formula  symmetry  system  functional  remark  result
TiMg2GeO6  R3, rhombohedral  -  rigid-ion Morse (force field)  -  shear modulus (Hill average) 84.61 GPa; Young's modulus (Hill average) 218.7 GPa; highest zone-centre vibration of the computed cell 830.8 cm⁻¹; energy of mixing from MgTiO3 and MgGeO3 in the R-3 structure 3.219 meV/atom; Poisson's ratio (Hill average) 0.292; longitudinal speed of sound in a polycrystal 8.190 km/s
TaZrSi4  Pm, monoclinic  -  revPBE  -  density of states within about 0.4 eV of the Fermi level 0.408 states/eV per atom
Al3Ga4Sb7  Cm, monoclinic  Sb_{Ga}[0] defect (site 4 of 4), 42-atom simulation cell, with respect to the elemental phases  DFT (PBEsol)  doubtful  defect formation energy 1.57 eV
BiAuAsCl  R3m, rhombohedral  nanosheet, 4L  PBE+D3(BJ)  doubtful  work function 4.95 eV